Crystal	Space group	System	Functional	Result
Sn₄Se₃S	Pm-3m, no. 221	-	optB88-vdW	longitudinal speed of sound in a polycrystal 4.067 km/s; transverse speed of sound in a polycrystal 2.310 km/s; elastic Debye temperature 251.8 K
Fe₂Pt₂PdNi intermetallic	Cm, no. 8	+1.2% uniaxial strain parallel to [100]	GGA-PBE	net moment 1.27 μB/atom